First-principles data

Formula; Space group; System; Method; Result
C4H5NO4Se; P-1; +2.4% uniaxial strain along [010]; rVV10; distance from oxygen to the furthest atom in its first coordination sphere 1.635 Å
ScBiO4; Cmmm, No. 65; at 6 GPa; HSE06; "distance from oxygen to the furthest atom in its first coordination sphere 2.102 Å; volumetric strain -3.250 %"
CO2; Pbcn; at 4 GPa; HSE06+D3; "distance from oxygen to the furthest atom in its first coordination sphere 1.160 Å; volumetric strain -22.54 %"
C4H12F4O2Se2Sn2; P-1, No. 2; -; r²SCAN+D3(BJ); distance from oxygen to the furthest atom in its first coordination sphere 1.715 Å
carbon monoxide (CO); Pnma, No. 62; -; HSE06+D3; distance from oxygen to the furthest atom in its first coordination sphere 1.131 Å
LaBiIn2O6; Pmn21, No. 31; +1% (010) biaxial strain; PBEsol; "distance from oxygen to the furthest atom in its first coordination sphere 2.546 Å; ε⊥ (normal to the (010) plane) -1.016 %"
LaY2O4; Cmcm; +0.75% biaxial strain in the (001) plane; r2SCAN; "distance from oxygen to the furthest atom in its first coordination sphere 2.589 Å; ε⊥ (normal to the (001) plane) -0.642 %"
La2YCu3O6; C2/m, No. 12; +3% (001) biaxial strain; PBEsol; "distance from oxygen to the furthest atom in its first coordination sphere 1.807 Å; ε⊥ (normal to the (001) plane) -3.910 %"
Ba3SrGe2O8; Amm2; -; HSE06; distance from oxygen to the furthest atom in its first coordination sphere 1.978 Å
Sr2Cu2O5; Pbam, No. 55; [001] axis strained uniaxially by -3%; r2SCAN; "distance from oxygen to the furthest atom in its first coordination sphere 2.116 Å; average Poisson strain 1.127 %"
C5FeO5; C2/c, No. 15; at 4 GPa; r²SCAN+D3(BJ); "distance from oxygen to the furthest atom in its first coordination sphere 1.144 Å; volumetric strain -17.08 %"
Sr4NbSb3O14; Cm, No. 8; -1% (001) biaxial strain; PBEsol; "distance from oxygen to the furthest atom in its first coordination sphere 2.111 Å; ε⊥ (normal to the (001) plane) 0.666 %"
C2N4O4S3; C2/c, No. 15; at 3 GPa; HSE06+D3; "distance from oxygen to the furthest atom in its first coordination sphere 1.228 Å; volumetric strain -15.54 %"
C10H6O6; C2/c; at 4.5 GPa; r²SCAN+D3(BJ); "distance from oxygen to the furthest atom in its first coordination sphere 1.365 Å; volumetric strain -15.63 %"
Na5NpO6; C2/m, No. 12; +2.25% (100) biaxial strain; r2SCAN; "distance from oxygen to the furthest atom in its first coordination sphere 2.050 Å; ε⊥ (normal to the (100) plane) -1.101 %"
molybdic anhydride (MoO3); Cmcm, No. 63; [100] axis strained uniaxially by -2%; r²SCAN+rVV10; "distance from oxygen to the furthest atom in its first coordination sphere 1.937 Å; average Poisson strain 0.476 %"
AuSb3O6; P2/m, No. 10; at 15 GPa; PBEsol; "distance from oxygen to the furthest atom in its first coordination sphere 2.347 Å; volumetric strain -14.45 %"
ZrMoWO8; Cm, No. 8; [010] axis strained uniaxially by -1.5%; PBEsol; "distance from oxygen to the furthest atom in its first coordination sphere 1.815 Å; average Poisson strain 0.843 %"
brookite (titanium(IV) oxide); -; -; r2SCAN; distance from oxygen to the furthest atom in its first coordination sphere 2.053 Å
In2Ga2ZnCuO8; Pm, No. 6; [010] axis strained uniaxially by +1%; r2SCAN; "distance from oxygen to the furthest atom in its first coordination sphere 2.220 Å; average Poisson strain -0.400 %"
SnSi2O6; C222; -; r2SCAN; distance from oxygen to the furthest atom in its first coordination sphere 1.615 Å